Calculations on trigonal MgI<sub>2</sub>(01-11)/cotunnite-type BaH<sub>2</sub>(100) with r2SCAN+rVV10 yield a work of separation of 0.846 J/m², a shortest distance across of 1.85 Å and an interface dipole of 0.496 eV.
With r2SCAN+rVV10 with HSE06 band edges, we obtain for I4/mmm BaO2(001) on Fd-3m Si(100) a valence offset (film less substrate) of -3.62 eV and a conduction offset (film less substrate) of -0.882 eV.
With r2SCAN+rVV10, we obtain for body-centered cubic Li(110)/full-Heusler Co<sub>2</sub>FeSi(110) a work of separation of 2.10 J/m², a shortest distance across of 2.44 Å and a contact potential of -1.60 eV.
Calculations on cubic BaS(100)/trigonal CaMg<sub>2</sub>N<sub>2</sub>(0001) with r2SCAN+rVV10 yield a work of separation of 0.501 J/m², a shortest distance across of 2.70 Å and an interface dipole of -0.662 eV.